Crystal	Space group	Case	Method	Remark	Result
LiF	-	neutral missing fluorine atom, 32-atom cell	r²SCAN	-	net spin magnetisation per cell 1 μ_B; maximum local spin moment 0.010 μ_B
tetragonal ZrTiN$_2$	P4/mmm, #123	neutral missing zirconium atom, 32-atom cell, from the pure elements	GGA-PBE	doubtful: it includes the strain energy of another functional's geometry	formation energy 3.29 eV
orthorhombic Mn$_2$RuGe	Ama2, #40	-	RPBE	doubtful: it includes the strain energy of another functional's geometry	ΔE$_f$ -0.11 eV/atom
rhombohedral Ga$_2$AlInO$_6$	R3, #146	-	GGA-PBE	-	calculated density 6.009 g cm⁻³; mean distance to the closest neighbouring atom 1.953 Å; lattice parameter along the a axis 5.143 Å; c 13.65 Å; average distance from Al to its 6 nearest neighbors 1.962 Å; average distance from In to its 6 nearest neighbors 2.198 Å
monoclinic Hf$_2$TiS$_6$	C2/m, #12	2D sheet, 2 layers	PBE+D3(BJ)	-	calculated band gap 0.50 eV
tetragonal Sc$_2$AsPO$_8$	I-4m2, #119	-	r²SCAN	-	calculated density 4.039 g cm⁻³; mean distance to the closest neighbouring atom 1.705 Å; lattice parameter along the a axis 6.679 Å; c 5.969 Å; average distance from P to its 4 nearest neighbors 1.540 Å; average distance from As to its 4 nearest neighbors 1.686 Å
TaW2N3	P-62c	(10-10) surface, 8.7 Å film	GGA-PBEsol	doubtful: it includes the strain energy of another functional's geometry	surface formation energy 2.49 J m-2
cubic VCoSi(110)	F-43m, #216	7.6 Å film	LDA	-	calculated band gap 0.00 eV